PBEsol predicts that a neutral Li-on-V antisite in Li2VAlO4 [Pmmn] (32-atom cell) has a total magnetization of the cell of 4 μ_B and a largest local magnetic moment (spin contribution) of 1.055 μ_B.
LDA predicts that a neutral H interstitial defect (H_i) in WO3 [Pm-3m] (supercell of 32 atoms) (remark: doubtful: the moment doesn't fit the electron count, so bands are partly filled on this k-mesh) has a total magnetization of the cell of 0.891 μ_B and a largest local magnetic moment (spin contribution) of 0.313 μ_B.
LDA gives I at the S position (IS) (site 3 of 4) in ordered Hf0.5Zr0.5S2 [P-3m1] (1/24 substitution) (remark: doubtful) a total magnetization of the cell of 0.000 μ_B and a largest local magnetic moment (spin contribution) of 0.000 μ_B.
rVV10 gives the neutral P vacancy (VP) in ZB InP (supercell of 32 atoms) (remark: doubtful) a total magnetization of the cell of 0.327 μ_B and a largest local magnetic moment (spin contribution) of 0.021 μ_B.